First-principles data

Within r2SCAN, the (101) tetragonal W5Si3 surface is found to have a work function of 4.68 eV.
Within r2SCAN, the (01-12) PdPtCu surface (space group #164) is found to have a work function of 5.26 eV.
the (131) AcNiGe2 surface (space group #63) (nonmagnetic calculation) was studied in r2SCAN, where its work function equals 3.38 eV.
the (0001) NiGe2Te2Se2 surface (space group #166) was studied in r2SCAN, where its work function equals 4.89 eV.
the (110) Au2ZrGa surface (space group #225) was studied in r2SCAN, where its work function equals 4.45 eV.
Within r²SCAN+rVV10, the (10-12) SrCuSi surface (space group #194) is found to have a work function of 3.51 eV.
the (10-14) ScThN2 surface (space group #166) was studied in r2SCAN, where its work function equals 1.91 eV.
the (110) YWTc2 surface (space group #225) was studied in r²SCAN+rVV10, where its work function equals 3.91 eV.